Simulation summary

| Formula | System | Theory | Remark | Mean optical permittivity |
|---|---|---|---|---|
| monoclinic P21/c HfO2 co-doped with Ba (6.25%) and Nb (12.5%) on the cation sublattice | stress-free, one quasi-random Hf26Nb4Ba2O64 cell | LDA | not checked against measurements | 5.25 |
| HfO2 in the tetragonal P42/nmc structure with Be replacing 3.12% of the cations, charge-balanced by vacancies on 1.56% of the O sites | clamped to the polar phase's (111) plane at -2% biaxial strain, in its own lowest orientation, one quasi-random Hf31BeO63 cell | PBEsol | not checked against measurements; the tetragonal cell is distorted, and is tetragonal only on average | 5.06 |
| (Sr, Mo)-codoped t-HfO2 (P42/nmc) with dopants on 6.25% and 6.25% of cation sites, respectively | stress-free, one quasi-random Hf28Sr2Mo2O64 cell | r2SCAN | not checked against measurements; the tetragonal cell is distorted, and is tetragonal only on average | 4.79 |
| HfO2:(Y,W) in the polar Pca2₁ phase, on 6.25% and 3.12% of cation sites respectively | stress-free, one quasi-random Hf29Y2WO64 cell | r2SCAN | not checked against measurements | 4.74 |
| (La, V)-codoped t-HfO2 (P42/nmc) with dopants on 9.38% and 9.38% of cation sites, respectively | stress-free, one quasi-random Hf26La3V3O64 cell | HSE06 | not checked against measurements; the tetragonal cell is distorted, and is tetragonal only on average | 4.50 |
| t-HfO2 (space group P42/nmc) with 3.12% Ca on cation sites, 1.56% compensating V_O and 1.56% uncompensated V_O, each per O site | stress-free, one quasi-random Hf31CaO62 cell | PBEsol | not checked against measurements; the tetragonal cell is distorted, and is tetragonal only on average | 5.25 |
| polar orthorhombic (Pca21) Hf0.5Zr0.5O2 with Ba on 6.25% of the cation sites and Nb on 12.5% of the cation sites | stress-free, one quasi-random Hf13Zr13Nb4Ba2O64 cell | LDA | not checked against measurements | 5.59 |
| P42/nmc Hf0.5Zr0.5O2 containing 3.12 cation% Ga, 3.12 cation% Sc and compensating vacancies on 1.56% of O sites | stress-free, one quasi-random Hf15Zr15GaScO63 cell | HSE06 | not checked against measurements; the tetragonal cell is distorted, and is tetragonal only on average | 4.52 |
| tetragonal (P42/nmc) HfO2 with Ba on 6.25% of the cation sites and compensating vacancies on 3.12% of the O sites | clamped to the polar phase's (111) plane at 0% biaxial strain, in its own lowest orientation, one quasi-random Hf30Ba2O62 cell | r2SCAN+rVV10 | not checked against measurements; the tetragonal cell is distorted, and is tetragonal only on average | 4.67 |
| polar orthorhombic (Pca21) Hf0.5Zr0.5O2 with Li on 6.25% of the cation sites and compensating vacancies on 4.69% of the O sites | stress-free, one quasi-random Hf15Zr15Li2O61 cell | HSE06 | not checked against measurements; the polar phase is strongly distorted | 4.37 |
| monoclinic P21/c HfO2 co-doped with Sc (12.5%) and Mo (6.25%) on the cation sublattice | stress-free, one quasi-random Hf26Sc4Mo2O64 cell | r2SCAN+rVV10 | not checked against measurements | 4.87 |
| polar orthorhombic (Pca21) Hf0.5Zr0.5O2 with Ho on 18.8% of the cation sites and compensating vacancies on 4.69% of the O sites | stress-free, one quasi-random Hf13Zr13Ho6O61 cell | r2SCAN | not checked against measurements; the polar phase is strongly distorted; a more distorted form of the stress-free polar phase is lower | 4.66 |
| anion-doped polar o-HfO2 with 1.56% of the anion sites occupied by C and 1.56% of the O sites vacant as charge compensation | stress-free, Hf32CO62 cell | LDA | not checked against measurements | 5.31 |
| ZrO2 in the tetragonal P42/nmc structure with Y replacing 12.5% of the cations, charge-balanced by vacancies on 3.12% of the O sites | clamped to the polar phase's (001) plane at 0% biaxial strain, in its own lowest orientation, one quasi-random Zr28Y4O62 cell | LDA | not checked against measurements | 5.37 |
| P42/nmc ZrO2 containing 3.12 cation% Y, 3.12 cation% Gd and compensating vacancies on 1.56% of O sites | stress-free, one quasi-random Zr30YGdO63 cell | r2SCAN | not checked against measurements | 5.01 |
| monoclinic (P21/c) HfO2 with Al on 3.12% of the cation sites, Sc on 3.12% of the cation sites and compensating vacancies on 1.56% of the O sites | stress-free, one quasi-random Hf30AlScO63 cell | HSE06 | not checked against measurements | 4.21 |
| Hf0.5Zr0.5O2:(Y,P) in the polar Pca2₁ phase, on 6.25% and 6.25% of cation sites respectively | stress-free, one quasi-random Hf14Zr14Y2P2O64 cell | r2SCAN | not checked against measurements | 4.66 |
| Hf0.5Zr0.5O2 in the tetragonal P42/nmc structure with Tm replacing 6.25% of the cations, charge-balanced by vacancies on 1.56% of the O sites | stress-free, one quasi-random Hf15Zr15Tm2O63 cell | HSE06 | not checked against measurements | 4.55 |
| m-ZrO2 (space group P21/c) with substitutional Al at 3.12% of cation sites and H at 1.56% of anion sites | stress-free, one quasi-random Zr31AlO63H cell | PBEsol | not checked against measurements | 5.25 |
| HfO2:Se in the polar Pca21 orthorhombic phase, 3.12% anion-site substitution | stress-free, Hf32O62Se2 cell | r2SCAN+rVV10 | not checked against measurements | 5.01 |
| polar orthorhombic (Pca21) Hf0.75Zr0.25O2 with Mg on 6.25% of the cation sites and compensating vacancies on 3.12% of the O sites | stress-free, one quasi-random Hf23Zr7Mg2O62 cell | LDA | not checked against measurements | 5.08 |
| monoclinic P21/c phase of ZrO2 with 12.5% of its cations replaced by Ce plane by plane in adjacent cation planes normal to a of the polar phase | stress-free, Zr28Ce4O64 cell | r2SCAN | not checked against measurements | 5.08 |
| tetragonal (P42/nmc) HfO2 with Ca on 6.25% of the cation sites and Nb on 12.5% of the cation sites | stress-free, one quasi-random Hf26Nb4Ca2O64 cell | r2SCAN+rVV10 | not checked against measurements; the tetragonal cell is distorted, and is tetragonal only on average; the cell is held, and may deform if free | 4.81 |
| monoclinic (P21/c) ZrO2 with V on 6.25% of the cation sites and N on 3.12% of the anion sites | stress-free, one quasi-random Zr30V2O62N2 cell | r2SCAN | not checked against measurements | 5.03 |